Q: What does r2SCAN+D3(BJ)-ATM+SOC give for CaLa₃Pt₈ in R3m, No. 160?
A: The density of states within about 0.4 eV of the Fermi level is 0.513 states/eV per atom.

Task: estimate the HSE result for Al₂Cu(010) surface in P2₁/m, No. 11 (5.6 Å film) (remark: doubtful: it includes the strain energy of another functional's geometry).
Answer: surface energy 1.02 J/m²

Q: What does HSEsol give for the (100) surface of Rh3Cu7 in C2/m (12.9 Å film)?
A: The work function is 4.46 eV.

Q: What does r²SCAN give for a Bi-for-Si substitution (Bi_Si) (site 2 of 2) in Ge₉Si₂C in P3m1, No. 156 (1 in 6)?
A: The density of states within about 0.4 eV of the Fermi level is 0.126 states/eV per atom.

Q: What does r²SCAN give for Ga substituting for Sn in A15 Mo3Sn in Pm-3n (1 in 8)?
A: The substitution energy is -0.97 eV.

Q: What does HSE give for ZrTiGe₂Te₂ in P4mm, No. 99?
A: The volume is 20.3 Å³ per atom.

Task: estimate the GGA-PBEsol result for Mg2Co2Ge in C2/m.
Answer: lattice constant a 8.319 Å, lattice constant b 8.317 Å and lattice constant c 4.194 Å

Task: estimate the r2SCAN+SOC result for Ti2Pt2InBi in I-42d (remark: doubtful: it includes the strain energy of another functional's geometry).
Answer: formation energy -0.70 eV per atom

Task: estimate the SCAN+rVV10 result for AlGaSe2 in Cm (remark: doubtful: the cell isn't fully relaxed).
Answer: volume 24.8 Å³ per atom

Q: What does optB86b-vdW give for a neutral Sb interstitial in YScSb2 in P-3m1 (36-atom cell)?
A: The density of states within about 0.4 eV of the Fermi level is 0.298 states/eV per atom.

Task: estimate the PET-OMat-S (machine-learned potential) result for neutral interstitial C (Cᵢ) in Au₆InSn₃ in Cmc2₁, No. 36 (40-atom cell, from the pure elements).
Answer: formation energy 3.41 eV

Q: What does DFT-LDA give for a Sb-for-Bi substitution (Sb_Bi) in LaTl₂BiSe₄ in P2/m, No. 10 (1 in 4)?
A: The computed widest gap near the Fermi level is 0.283 eV and the computed gap between filled and empty levels is 0.283 eV.